Computed values

When NbWS4 [Pm] is calculated with r²SCAN+D4, the formation energy is -1.1 eV per atom.

When a (102) slab of BaLa₂S₅Zn [I4/mcm] is calculated with r²SCAN+rVV10, the surface energy is 0.8 J/m².

When AgBiTe [C2/m] (compare: mixture) is calculated with DFT-PBEsol, the volume in PBEsol is 28.24 Å³ per atom and the formation energy in PBEsol is -0.020 eV per atom.

When a (101) slab of GaInTe [P2₁/m] is calculated with DFT (r2SCAN), the surface energy is 0.3 J/m².

We ran r²SCAN+rVV10 on CrOF [Pmmn] and found that its net magnetic moment is 0.0 μB per atom.

We ran hybrid DFT (HSE06) on GaO₆Tb₃ [Cmc2₁] and found that its density is 7.94 g/cm³ and its energy above competing phases is -2 meV/atom.

When ZrPdSn [F-43m] is calculated with r²SCANh, the calculated band gap is 0.9 eV.

When AgAlCd₂S₄ [I-42m] is calculated with DD-RSH-CAM with spin-orbit coupling, the calculated excess of the least direct gap over the band gap by DD-RSH-CAM is 0.04 eV.

We ran hybrid DFT (HSE06) on CsHoZnSe3 [Cmcm] (remark: 4f moments left out) and found that its net magnetic moment is 0.0 μB per atom.

When the (102) surface of LaY7V8O32 [I-4] is calculated with DFT (r2SCAN), the surface energy is 1.0 J/m².

We ran r²SCAN+rVV10 on CrOCl [Pmmn] (remark: the magnetic order is undecided) and found that its net magnetic moment is 1.0 μB per atom.

We ran DFT (r2SCAN) on a (12-30) slab of InMo₆RbSe₆ [P-6] (remark: perhaps lowered by a distortion) and found that its surface energy is 0.2 J/m².

We ran an optimally tuned hybrid (PBE-based) on ReSeTe [F-43m] and found that its tuned share of exact exchange at short range is 17.9 % and its spread of the Wannier function that it's tuned on is 3.63 Å².

We ran DFT (r2SCAN) on CaO₄Ru [Cmcm] and found that its volume is 13 Å³ per atom.

We ran DFT (r2SCAN) on TaMo [Cmmm] and found that its density is 13.77 g/cm³, its energy above competing phases is 94 meV/atom, its cohesive energy is 6.90 eV/atom and its states at Fermi level is 0.70 per eV per atom.

We ran r²SCAN+rVV10 on a neutral vacant In site (VIn) in BiInO₂ [R-3m] and found that its change of the net moment by a vacancy is 0.00 μB.

We ran DFT (LDA) on the (11-20) surface of Ir3Si2 [P-3m1] and found that its work function is 5.4 eV.

We ran DFT (r2SCAN) on O₅STi [Pnma] and found that its hole self-trapping energy is 0.64 eV and its depth of the self-trapped hole's level is 1.64 eV.

We ran DFT (r2SCAN) on Nb₂W₃ [I4/mmm] and found that its adsorption energy of F by r2SCAN is -1.949 eV.

We ran DFT (r2SCAN) on CaIn2S4 [Imma] and found that its formation energy is -1.2 eV per atom.

When LaRu2Al2B [P4/mmm] is calculated with RPA on RPBE's orbitals, for r²SCAN's lowest face, the surface energy by the RPA is 1.62 J/m².

When NbO₈W₂ [P2₁/m] is calculated with r²SCAN+rVV10, the volume is 15 Å³ per atom.

We ran r²SCAN+rVV10 on CuK₅Sb₂ [R-3m] and found that its net magnetic moment is 0.0 μB per atom.

We ran r²SCAN+rVV10 on Si₃Ti₄V [I4/mcm] and found that its formation energy is -0.8 eV per atom.